DFT results

Task: estimate the LDA result for ordered Hf0.5Ti0.5N (Pmmn, #59).
Answer: density of states N(E) averaged over approximately EF ± 0.4 eV 0.355 states/eV per atom

Task: estimate the PET-OMAD-S (machine-learned potential) result for C2N2Nb3Ti (P3m1, #156).
Answer: single-crystal elastic constant C44 46.56 GPa and Poisson's ratio from the Hill-averaged bulk and shear moduli 0.328